Relaxed structures from a DFT study of the ligand transfer F* + AlCl(CH3)2 → Cl* + AlF(CH3)2, which hands Cl to a top Hf atom (originally bonded to 6 F; already with 1 Cl in place of as many F) on HfF4(100)

They can include metastable forms and reference structures, such as a clean host or a free molecule. Learned potentials proposed many of the starting structures, and made any amorphous part.

A slab (AlC2Cl2F127H6Hf32), relaxed in r2SCAN+rVV10 with the first 54 atoms held:
170
Lattice="12.5099 0 0 -3.1301 12.1119 0 0 0 30" pbc="T T F"
F 6.862 3.337 6
F -0.847 4.198 6.009
F -0.958 9.393 6
F 3.844 10.254 6.009
F 12.185 1.041 6.611
F 3.534 3.062 6.595
F 4.365 7.097 6.611
F 8.224 9.118 6.595
F 9.27 5.714 6.898
F 1.45 11.769 6.898
F 7.005 0.626 7.086
F -0.815 6.682 7.086
F 9.272 3.13 7.294
F 1.452 9.186 7.294
Hf 7.364 2.529 7.61
Hf 10.753 4.718 7.566
Hf -0.456 8.585 7.61
Hf 2.933 10.774 7.566
F 1.586 2.205 8.095
F 6.276 8.261 8.095
F 4.196 5.037 8.199
F 8.885 11.093 8.199
F 5.468 2.561 8.308
F 10.158 8.617 8.308
F 11.482 2.902 8.389
F 3.661 8.958 8.389
Hf -0.117 1.059 8.47
Hf 3.429 3.119 8.461
Hf 4.573 7.115 8.47
Hf 8.118 9.175 8.461
F 7.421 4.031 8.985
F -0.319 5.206 9.028
F -0.399 10.087 8.985
F 4.371 11.262 9.028
F 1.973 4.347 9.243
F 6.662 10.404 9.243
F 10.512 0.708 9.254
F 3.602 1.217 9.28
F 8.157 1.512 9.276
F 6.129 6.044 9.302
F 2.691 6.764 9.254
F 8.292 7.274 9.28
F 0.337 7.568 9.277
F -1.691 12.1 9.302
F 9.638 5.04 9.384
F 1.818 11.096 9.384
F 0.243 1.979 10.409
F 4.248 3.604 10.396
Hf 7.881 5.522 10.368
Hf 1.084 5.927 10.354
F 4.932 8.034 10.409
F 8.938 9.661 10.396
Hf 0.06 11.578 10.368
Hf 5.774 11.983 10.354
F 7.155 0.306 11.414
F 0.608 4.204 11.447
F 6.283 4.603 11.414
F 2.778 5.403 11.422
F -0.666 6.363 11.413
F -1.534 10.652 11.414
F 7.471 11.458 11.411
F 4.667 0.393 11.503
F 2.288 0.918 11.519
F 9.432 1.509 11.529
F 8.655 3.921 11.481
F 9.351 6.45 11.505
F 6.978 6.979 11.522
F 1.621 7.578 11.495
F 0.844 9.97 11.451
F 5.305 10.258 11.452
F 0.003 0.392 12.345
Hf 0.914 2.276 12.332
Hf 4.388 4.427 12.315
Hf 5.608 8.323 12.34
Hf 9.073 10.485 12.305
F 2.784 3.081 12.35
F 4.692 6.446 12.356
F 7.474 9.14 12.369
F 5.169 2.573 12.741
F 11.421 2.575 12.706
F 3.608 8.633 12.7
F 9.852 8.628 12.738
Hf 5.966 0.712 13.113
F 7.553 2.066 13.1
Hf 9.431 2.871 13.143
F 10.327 4.755 13.081
Hf 10.643 6.769 13.115
F -0.268 8.12 13.09
Hf 1.612 8.921 13.105
F 2.517 10.81 13.069
F 0.897 3.625 13.921
F 5.706 4.769 13.937
F -0.22 5.785 13.929
F 5.591 9.676 13.931
F -2.128 10.816 13.92
F 4.474 11.838 13.947
F 4.025 0.522 13.981
F 9.739 0.988 14.042
F 1.618 1.219 14.024
F 3.185 4.879 13.978
F 8.7 6.563 14.006
F 1.92 7.021 13.967
F 0.258 10.242 13.98
F 7.87 10.981 13.967
F 8.092 4.16 14.076
F 6.292 7.272 14.055
F 6.069 1.459 15.049
F -1.745 7.497 15.038
F 2.342 9.239 15.02
F 10.226 3.202 15.053
Hf 1.435 5.296 15.06
Hf 7.147 5.687 15.13
Hf 6.129 11.318 15.08
Hf -0.655 11.724 15.058
F 2.266 3.603 16.022
F 7.052 9.725 16.021
F 0.5 6.858 16.125
F -2.412 12.105 16.144
F 8.324 0.764 16.151
F 6.715 3.895 16.224
F -0.154 4.449 16.153
F 8.909 5.205 16.227
F 5.389 5.997 16.236
F -1.09 9.974 16.17
F 4.549 10.463 16.156
F 1.092 11.253 16.168
F 2.81 6.096 16.341
F 2.856 1.167 16.371
F 10.605 0.008 16.486
F 7.51 7.211 16.452
Hf 6.896 1.986 16.981
Hf 10.48 4.112 16.985
Hf -0.943 8.068 16.979
Hf 2.652 10.132 16.962
F 3.667 8.319 17.065
F 9.549 8.46 17.066
F 4.866 2.331 17.231
F 11.574 2.28 17.152
F 8.813 2.883 17.234
F 6.207 0.043 17.304
F 0.951 8.977 17.254
F 10.907 6.124 17.354
Hf 12.069 0.439 17.838
Hf 2.83 2.687 17.771
F 3.794 4.482 17.838
Hf 4.199 6.5 17.901
Hf 7.615 8.804 17.871
F 8.948 10.572 18.133
F 5.813 7.727 18.219
F 1.406 1.138 18.393
F 1.368 3.685 18.463
F 6.484 10.206 18.524
F -0.991 8.284 18.839
F 2.741 10.105 18.833
F 6.937 2.092 18.855
F 10.548 4.013 18.852
Cl 2.485 6.898 19.417
F 8.259 8 19.443
F 11.26 0.75 19.495
F 3.711 2.556 19.604
Cl 5.588 5.305 19.741
Al 4.419 3.636 20.96
H 1.997 4.514 21.081
H 6.452 2.082 21.168
C 2.842 4.416 21.766
C 5.805 2.632 21.852
H 3.033 5.406 22.185
H 6.446 3.295 22.441
H 5.366 1.913 22.55
H 2.517 3.776 22.593

A slab (Cl2F126Hf32), relaxed in r2SCAN+rVV10 with the first 54 atoms held:
160
Lattice="12.5099 0 0 -3.1301 12.1119 0 0 0 30" pbc="T T F"
F 6.862 3.337 6
F -0.847 4.198 6.009
F -0.958 9.393 6
F 3.844 10.254 6.009
F 12.185 1.041 6.611
F 3.534 3.062 6.595
F 4.365 7.097 6.611
F 8.224 9.118 6.595
F 9.27 5.714 6.898
F 1.45 11.769 6.898
F 7.005 0.626 7.086
F -0.815 6.682 7.086
F 9.272 3.13 7.294
F 1.452 9.186 7.294
Hf 7.364 2.529 7.61
Hf 10.753 4.718 7.566
Hf -0.456 8.585 7.61
Hf 2.933 10.774 7.566
F 1.586 2.205 8.095
F 6.276 8.261 8.095
F 4.196 5.037 8.199
F 8.885 11.093 8.199
F 5.468 2.561 8.308
F 10.158 8.617 8.308
F 11.482 2.902 8.389
F 3.661 8.958 8.389
Hf -0.117 1.059 8.47
Hf 3.429 3.119 8.461
Hf 4.573 7.115 8.47
Hf 8.118 9.175 8.461
F 7.421 4.031 8.985
F -0.319 5.206 9.028
F -0.399 10.087 8.985
F 4.371 11.262 9.028
F 1.973 4.347 9.243
F 6.662 10.404 9.243
F 10.512 0.708 9.254
F 3.602 1.217 9.28
F 8.157 1.512 9.276
F 6.129 6.044 9.302
F 2.691 6.764 9.254
F 8.292 7.274 9.28
F 0.337 7.568 9.277
F -1.691 12.1 9.302
F 9.638 5.04 9.384
F 1.818 11.096 9.384
F 0.243 1.979 10.409
F 4.248 3.604 10.396
Hf 7.881 5.522 10.368
Hf 1.084 5.927 10.354
F 4.932 8.034 10.409
F 8.938 9.661 10.396
Hf 0.06 11.578 10.368
Hf 5.774 11.983 10.354
F 7.151 0.305 11.402
F 0.603 4.197 11.442
F 6.289 4.601 11.405
F 2.765 5.394 11.421
F -0.646 6.369 11.436
F -1.541 10.654 11.416
F 7.464 11.458 11.432
F 4.657 0.396 11.5
F 2.284 0.917 11.525
F 9.443 1.515 11.506
F 8.662 3.916 11.469
F 9.37 6.443 11.5
F 6.983 6.992 11.491
F 1.624 7.572 11.523
F 0.83 9.966 11.461
F 5.299 10.266 11.474
Hf 0.918 2.275 12.338
Hf 4.386 4.429 12.307
F 4.683 6.445 12.314
Hf 5.605 8.325 12.328
Hf 9.075 10.479 12.318
F 0.001 0.385 12.359
F 2.788 3.079 12.362
F 7.472 9.145 12.36
F 5.17 2.569 12.72
F 11.429 2.555 12.718
F 3.614 8.636 12.743
F 9.858 8.623 12.753
Hf 5.955 0.715 13.1
F 7.559 2.056 13.078
Hf 9.439 2.867 13.117
F 10.363 4.741 13.058
Hf 10.659 6.759 13.134
F -0.267 8.12 13.135
Hf 1.605 8.925 13.128
F 2.501 10.813 13.056
F 0.904 3.641 13.915
F 5.721 4.754 13.893
F 8.729 6.538 13.947
F 6.323 7.245 13.946
F -2.137 10.819 13.933
F 4.469 11.809 13.918
F 4.023 0.527 14.009
F 9.717 0.97 14.007
F 1.608 1.221 14.046
F 8.108 4.156 14.035
F 3.201 4.903 13.977
F -0.224 5.799 14.003
F 1.931 7.034 14.035
F 5.629 9.636 13.993
F 0.241 10.256 14.005
F 7.856 10.922 14.024
F 6.098 1.451 15.013
F 10.215 3.195 15.037
F 2.301 9.287 15.033
Hf 1.47 5.265 15.109
Hf 7.168 5.683 15.067
F -1.774 7.495 15.099
Hf 6.094 11.339 15.068
Hf -0.672 11.741 15.099
F 2.311 3.61 16.015
F 5.385 6.14 16.038
F 7.572 7.392 16.133
F 4.479 10.446 16.15
F 8.286 0.736 16.165
F 6.716 3.942 16.164
F -0.143 4.428 16.17
F 8.915 5.255 16.194
F 0.56 6.859 16.196
F -1.161 9.906 16.203
F 1.028 11.25 16.219
F -2.436 12.032 16.17
F 6.926 9.878 16.328
F 10.608 0.135 16.353
F 2.805 1.157 16.447
F 2.837 5.962 16.488
Hf 6.862 2.025 16.961
F 4.866 2.441 17.032
Hf 10.459 4.118 16.966
Hf -0.895 8.031 17.018
Hf 2.615 10.157 16.984
F 3.366 8.221 17.053
F 11.523 2.311 17.172
F 8.777 2.899 17.179
F 6.154 0.084 17.299
F 0.912 9.026 17.332
F -1.564 6.09 17.356
F 9.543 8.249 17.406
Hf 12.007 0.46 17.799
Hf 4.372 6.584 17.817
F 5.571 8.378 17.836
Hf 7.598 8.626 17.83
Hf 2.94 2.735 17.866
F 8.666 10.549 18.013
F 4.106 4.545 18.087
F 1.221 1.284 18.365
F 1.578 3.888 18.53
Cl 6.821 6.115 18.643
F 6.858 2.177 18.823
F 10.453 4.026 18.835
F 2.867 10.109 18.84
F -0.888 8.15 18.891
F 11.013 0.635 19.379
F 3.637 1.93 19.414
F 7.579 8.888 19.682
Cl 3.417 6.937 19.884

A slab (AlC2Cl2F127H6Hf32), relaxed in r2SCAN+rVV10 with the first 54 atoms held:
170
Lattice="12.5099 0 0 -3.1301 12.1119 0 0 0 30" pbc="T T F"
F 6.862 3.337 6
F -0.847 4.198 6.009
F -0.958 9.393 6
F 3.844 10.254 6.009
F 12.185 1.041 6.611
F 3.534 3.062 6.595
F 4.365 7.097 6.611
F 8.224 9.118 6.595
F 9.27 5.714 6.898
F 1.45 11.769 6.898
F 7.005 0.626 7.086
F -0.815 6.682 7.086
F 9.272 3.13 7.294
F 1.452 9.186 7.294
Hf 7.364 2.529 7.61
Hf 10.753 4.718 7.566
Hf -0.456 8.585 7.61
Hf 2.933 10.774 7.566
F 1.586 2.205 8.095
F 6.276 8.261 8.095
F 4.196 5.037 8.199
F 8.885 11.093 8.199
F 5.468 2.561 8.308
F 10.158 8.617 8.308
F 11.482 2.902 8.389
F 3.661 8.958 8.389
Hf -0.117 1.059 8.47
Hf 3.429 3.119 8.461
Hf 4.573 7.115 8.47
Hf 8.118 9.175 8.461
F 7.421 4.031 8.985
F -0.319 5.206 9.028
F -0.399 10.087 8.985
F 4.371 11.262 9.028
F 1.973 4.347 9.243
F 6.662 10.404 9.243
F 10.512 0.708 9.254
F 3.602 1.217 9.28
F 8.157 1.512 9.276
F 6.129 6.044 9.302
F 2.691 6.764 9.254
F 8.292 7.274 9.28
F 0.337 7.568 9.277
F -1.691 12.1 9.302
F 9.638 5.04 9.384
F 1.818 11.096 9.384
F 0.243 1.979 10.409
F 4.248 3.604 10.396
Hf 7.881 5.522 10.368
Hf 1.084 5.927 10.354
F 4.932 8.034 10.409
F 8.938 9.661 10.396
Hf 0.06 11.578 10.368
Hf 5.774 11.983 10.354
F 7.157 0.325 11.422
F 8.664 3.897 11.434
F 6.285 4.598 11.413
F 2.779 5.404 11.42
F -0.653 6.346 11.433
F 5.294 10.262 11.446
F -1.529 10.653 11.406
F 7.47 11.462 11.419
F 4.667 0.383 11.509
F 2.288 0.925 11.507
F 9.425 1.506 11.528
F 0.616 4.199 11.451
F 9.342 6.439 11.528
F 6.974 6.977 11.517
F 1.639 7.575 11.501
F 0.848 9.965 11.457
Hf 0.916 2.273 12.337
Hf 4.385 4.427 12.316
Hf 5.61 8.329 12.337
F 7.478 9.14 12.347
Hf 9.078 10.481 12.301
F 0.011 0.386 12.361
F 2.783 3.085 12.358
F 4.69 6.449 12.357
F 11.421 2.568 12.711
F 3.612 8.624 12.731
F 9.859 8.624 12.716
F 5.165 2.564 12.75
F 10.359 4.757 13.043
Hf 5.965 0.705 13.121
Hf 9.424 2.889 13.113
Hf 10.647 6.776 13.141
F -0.26 8.105 13.058
Hf 1.613 8.912 13.102
F 2.522 10.799 13.078
F 7.55 2.081 13.156
F 0.881 3.628 13.937
F 8.079 4.272 13.925
F 5.682 4.769 13.919
F 5.611 9.688 13.917
F -2.103 10.784 13.901
F 4.491 11.851 13.938
F 4.021 0.492 13.981
F 9.76 0.995 14.025
F 1.666 1.225 14.006
F 3.157 4.881 13.984
F -0.259 5.797 14.037
F 1.895 7.033 14.023
F 6.33 7.278 14.031
F 0.259 10.195 14.004
F 7.892 10.942 13.982
F 8.758 6.613 14.066
F 10.111 3.239 15.03
F 2.361 9.264 15.045
F 6.052 1.386 15.078
Hf 1.431 5.264 15.102
Hf 7.146 5.685 15.109
F -1.697 7.598 15.053
Hf 6.159 11.352 15.072
Hf -0.664 11.702 15.063
F 0.672 0.048 15.997
F 2.236 3.604 16.089
F 6.752 3.835 16.069
F 5.361 5.995 16.136
F 6.921 9.701 16.074
F 4.517 10.481 16.113
F 1.143 11.208 16.122
F 8.328 0.767 16.187
F -0.151 4.432 16.228
F 8.862 5.173 16.223
F 0.56 6.896 16.224
F -1.066 9.978 16.231
F 2.837 5.976 16.401
F 7.498 12.063 16.44
F 2.879 1.058 16.453
F 7.53 7.209 16.459
Hf 2.684 10.1 16.925
Hf 6.886 1.994 16.976
F 11.323 2.227 17.04
Hf 10.442 4.079 16.993
Hf -0.929 8.066 17.027
F 3.546 8.252 16.992
F 4.846 2.525 17.066
F 9.552 8.444 17.184
F 8.732 2.908 17.346
F 10.872 6.131 17.277
F 6.152 0.028 17.353
F 1.012 9.067 17.459
Hf 12.193 0.466 17.837
Hf 2.953 2.575 17.806
Hf 7.585 8.781 17.843
Hf 4.242 6.423 17.901
F 5.703 7.882 18.037
F 1 2.233 18.088
F 8.62 10.548 18.077
F 3.294 4.468 18.293
F -1.771 11.928 18.518
F 6.242 10.172 18.678
F 6.712 2.127 18.829
F 3.527 10.098 18.788
F 10.627 4.057 18.855
F -0.932 8.134 18.895
Cl 5.953 5.213 19.026
F 11.221 0.801 19.414
F 3.456 1.797 19.43
F 8.061 8.008 19.482
Cl 2.777 7.049 19.61
H 8.591 0.769 19.843
Al 4.969 10.347 19.966
C 8.095 0.079 20.529
H 7.098 0.482 20.721
H 5.459 7.903 20.754
C 5.173 8.862 21.189
H 8.651 0.141 21.47
H 4.272 8.689 21.782
H 5.965 9.132 21.897

A slab (AlC2Cl2F127H6Hf32), relaxed in r2SCAN+rVV10 with the first 54 atoms held:
170
Lattice="12.5099 0 0 -3.1301 12.1119 0 0 0 30" pbc="T T F"
F 6.862 3.337 6
F -0.847 4.198 6.009
F -0.958 9.393 6
F 3.844 10.254 6.009
F 12.185 1.041 6.611
F 3.534 3.062 6.595
F 4.365 7.097 6.611
F 8.224 9.118 6.595
F 9.27 5.714 6.898
F 1.45 11.769 6.898
F 7.005 0.626 7.086
F -0.815 6.682 7.086
F 9.272 3.13 7.294
F 1.452 9.186 7.294
Hf 7.364 2.529 7.61
Hf 10.753 4.718 7.566
Hf -0.456 8.585 7.61
Hf 2.933 10.774 7.566
F 1.586 2.205 8.095
F 6.276 8.261 8.095
F 4.196 5.037 8.199
F 8.885 11.093 8.199
F 5.468 2.561 8.308
F 10.158 8.617 8.308
F 11.482 2.902 8.389
F 3.661 8.958 8.389
Hf -0.117 1.059 8.47
Hf 3.429 3.119 8.461
Hf 4.573 7.115 8.47
Hf 8.118 9.175 8.461
F 7.421 4.031 8.985
F -0.319 5.206 9.028
F -0.399 10.087 8.985
F 4.371 11.262 9.028
F 1.973 4.347 9.243
F 6.662 10.404 9.243
F 10.512 0.708 9.254
F 3.602 1.217 9.28
F 8.157 1.512 9.276
F 6.129 6.044 9.302
F 2.691 6.764 9.254
F 8.292 7.274 9.28
F 0.337 7.568 9.277
F -1.691 12.1 9.302
F 9.638 5.04 9.384
F 1.818 11.096 9.384
F 0.243 1.979 10.409
F 4.248 3.604 10.396
Hf 7.881 5.522 10.368
Hf 1.084 5.927 10.354
F 4.932 8.034 10.409
F 8.938 9.661 10.396
Hf 0.06 11.578 10.368
Hf 5.774 11.983 10.354
F 7.15 0.328 11.403
F 0.616 4.197 11.444
F 6.286 4.602 11.407
F 2.78 5.402 11.415
F -0.658 6.347 11.425
F -1.531 10.649 11.41
F 7.469 11.461 11.418
F 4.667 0.395 11.49
F 2.288 0.918 11.523
F 9.421 1.508 11.529
F 8.666 3.906 11.455
F 9.346 6.434 11.533
F 6.977 6.985 11.507
F 1.637 7.571 11.511
F 0.843 9.97 11.462
F 5.295 10.265 11.457
Hf 0.915 2.274 12.342
Hf 4.383 4.429 12.314
Hf 5.61 8.325 12.331
Hf 9.08 10.481 12.305
F 0.009 0.384 12.351
F 2.785 3.079 12.366
F 4.689 6.453 12.352
F 7.474 9.147 12.352
F 5.166 2.568 12.74
F 11.418 2.562 12.707
F 3.613 8.638 12.728
F 9.85 8.624 12.739
F -0.269 8.124 13.045
Hf 5.953 0.708 13.099
Hf 9.43 2.886 13.125
F 10.368 4.753 13.072
Hf 10.661 6.773 13.139
Hf 1.611 8.913 13.113
F 2.5 10.808 13.073
F 7.55 2.074 13.151
F 3.983 0.493 13.949
F 0.877 3.636 13.919
F 5.704 4.767 13.901
F 5.618 9.658 13.942
F -2.109 10.796 13.921
F 4.493 11.818 13.873
F 9.747 0.995 14.019
F 1.601 1.216 14.045
F 8.1 4.241 13.973
F 3.166 4.902 13.97
F -0.217 5.82 14.001
F 1.909 7.063 14.05
F 6.349 7.273 14.007
F 0.262 10.186 14.041
F 7.877 10.966 13.978
F 8.765 6.597 14.06
F 6.034 1.342 15.043
Hf 6.114 11.354 15.032
F 10.163 3.209 15.055
Hf 1.449 5.256 15.121
Hf 7.15 5.686 15.103
F -1.684 7.572 15.064
F 2.383 9.296 15.051
Hf -0.657 11.719 15.081
F 2.239 3.579 16.031
F 8.258 0.747 16.13
F 6.733 3.859 16.088
F 5.36 6.041 16.077
F 7.002 9.804 16.098
F 4.535 10.45 16.112
F 1.143 11.229 16.15
F -2.462 12.042 16.123
F -0.195 4.468 16.171
F 8.873 5.201 16.233
F 0.563 6.898 16.237
F -1.044 9.969 16.256
F 10.558 0.075 16.421
F 2.823 1.095 16.429
F 2.828 5.964 16.422
F 7.528 7.243 16.424
Hf 2.694 10.091 16.937
Hf 6.826 1.998 16.973
F 4.833 2.414 17.04
Hf 10.433 4.113 16.999
Hf -0.914 8.06 17.029
F 3.507 8.226 17.013
F 9.554 8.428 17.15
F 11.53 2.304 17.151
F 8.77 2.866 17.25
F 10.878 6.137 17.346
F 6.174 0.004 17.385
F 1.021 9.072 17.485
Hf 12.012 0.459 17.798
Hf 7.61 8.784 17.827
Hf 2.846 2.622 17.879
Hf 4.327 6.415 17.886
F 5.707 8.018 17.958
F 3.776 4.429 18.091
F 8.787 10.564 18.071
F 1.29 1.067 18.388
F 1.334 3.604 18.511
F 6.359 10.264 18.667
F 6.774 2.188 18.825
F 3.602 10.074 18.777
F 10.496 4.033 18.864
F -0.974 8.235 18.893
Cl 6.249 5.465 18.972
F 11.104 0.672 19.424
F 3.621 1.872 19.422
F 8.124 8.158 19.511
Cl 2.875 6.903 19.642
H 8.525 0.822 19.849
Al 5.039 10.369 19.94
C 8.077 0.092 20.525
H 7.06 0.434 20.728
H 5.563 7.919 20.697
C 5.282 8.875 21.141
H 8.634 0.171 21.464
H 4.389 8.696 21.746
H 6.084 9.141 21.839

A slab (Cl2F126Hf32), relaxed in r2SCAN+rVV10 with the first 54 atoms held:
160
Lattice="12.5099 0 0 -3.1301 12.1119 0 0 0 30" pbc="T T F"
F 6.862 3.337 6
F -0.847 4.198 6.009
F -0.958 9.393 6
F 3.844 10.254 6.009
F 12.185 1.041 6.611
F 3.534 3.062 6.595
F 4.365 7.097 6.611
F 8.224 9.118 6.595
F 9.27 5.714 6.898
F 1.45 11.769 6.898
F 7.005 0.626 7.086
F -0.815 6.682 7.086
F 9.272 3.13 7.294
F 1.452 9.186 7.294
Hf 7.364 2.529 7.61
Hf 10.753 4.718 7.566
Hf -0.456 8.585 7.61
Hf 2.933 10.774 7.566
F 1.586 2.205 8.095
F 6.276 8.261 8.095
F 4.196 5.037 8.199
F 8.885 11.093 8.199
F 5.468 2.561 8.308
F 10.158 8.617 8.308
F 11.482 2.902 8.389
F 3.661 8.958 8.389
Hf -0.117 1.059 8.47
Hf 3.429 3.119 8.461
Hf 4.573 7.115 8.47
Hf 8.118 9.175 8.461
F 7.421 4.031 8.985
F -0.319 5.206 9.028
F -0.399 10.087 8.985
F 4.371 11.262 9.028
F 1.973 4.347 9.243
F 6.662 10.404 9.243
F 10.512 0.708 9.254
F 3.602 1.217 9.28
F 8.157 1.512 9.276
F 6.129 6.044 9.302
F 2.691 6.764 9.254
F 8.292 7.274 9.28
F 0.337 7.568 9.277
F -1.691 12.1 9.302
F 9.638 5.04 9.384
F 1.818 11.096 9.384
F 0.243 1.979 10.409
F 4.248 3.604 10.396
Hf 7.881 5.522 10.368
Hf 1.084 5.927 10.354
F 4.932 8.034 10.409
F 8.938 9.661 10.396
Hf 0.06 11.578 10.368
Hf 5.774 11.983 10.354
F 7.164 0.31 11.43
F 8.666 3.901 11.436
F 6.285 4.601 11.415
F 2.777 5.404 11.426
F -0.656 6.357 11.431
F 0.845 9.961 11.443
F -1.534 10.657 11.412
F 7.467 11.461 11.426
F 4.662 0.387 11.514
F 2.284 0.923 11.511
F 9.441 1.515 11.507
F 0.611 4.202 11.453
F 9.347 6.441 11.52
F 6.973 6.977 11.513
F 1.626 7.572 11.502
F 5.3 10.259 11.454
Hf 0.916 2.273 12.336
F 2.784 3.083 12.35
Hf 4.384 4.426 12.311
Hf 5.607 8.327 12.336
F 7.474 9.138 12.347
Hf 9.075 10.481 12.308
F 0.002 0.39 12.365
F 4.689 6.448 12.364
F 5.174 2.571 12.732
F 11.428 2.571 12.718
F 3.609 8.629 12.715
F 9.863 8.626 12.724
Hf 5.96 0.712 13.129
F 7.561 2.06 13.122
Hf 9.428 2.873 13.106
F 10.349 4.751 13.055
Hf 10.65 6.77 13.133
F -0.258 8.108 13.098
Hf 1.609 8.922 13.105
F 2.521 10.807 13.064
F 0.901 3.629 13.939
F 8.067 4.237 13.921
F 5.679 4.766 13.924
F 5.598 9.675 13.94
F -2.13 10.81 13.917
F 4.041 0.527 14.01
F 9.747 0.953 13.991
F 1.663 1.234 14.01
F 3.181 4.851 14.004
F -0.25 5.789 14.014
F 8.745 6.597 14.033
F 1.916 7.003 13.992
F 6.344 7.281 14.018
F 0.245 10.256 13.951
F 7.877 10.905 14.001
F 4.454 11.84 13.987
F 10.11 3.195 15.024
F 2.313 9.234 15.018
F 6.077 1.478 15.058
Hf 1.446 5.275 15.09
Hf 7.151 5.668 15.081
F -1.727 7.575 15.057
Hf 6.139 11.334 15.077
Hf -0.669 11.723 15.073
F 0.704 0.075 16.067
F 2.204 3.632 16.149
F 6.744 3.875 16.102
F 5.392 6.105 16.12
F 1.087 11.211 16.143
F 8.37 0.797 16.176
F -0.16 4.44 16.198
F 8.889 5.162 16.166
F 0.553 6.849 16.194
F 6.9 9.703 16.156
F -1.084 9.973 16.168
F 4.536 10.496 16.181
F 2.854 6.002 16.414
F 7.6 7.187 16.441
F 7.534 12.064 16.401
F 2.921 1.104 16.456
Hf 6.922 2.007 16.985
F 11.371 2.247 17.042
Hf 10.461 4.088 16.976
Hf -0.896 8.074 16.987
F 3.576 8.285 17.018
Hf 2.652 10.138 16.956
F 6.158 0.088 17.246
F 4.889 2.547 17.154
F 9.571 8.616 17.157
F 8.76 2.935 17.34
F 10.844 6.159 17.257
F 0.953 8.989 17.328
Hf 2.98 2.608 17.821
Hf 7.665 8.677 17.828
Hf 12.097 0.433 17.874
Hf 4.268 6.501 17.899
F 1.066 2.029 18.13
F 5.737 8.111 18.124
F 3.368 4.513 18.299
F 8.039 10.585 18.333
F -2.056 11.574 18.57
F 10.666 4.092 18.835
F 2.869 10.146 18.815
F 6.86 2.016 18.853
Cl 6.092 5.338 18.909
F -0.978 8.136 18.853
F 11.165 0.955 19.418
F 3.455 1.844 19.46
F 8.154 7.953 19.48
Cl 3.004 7.102 19.744
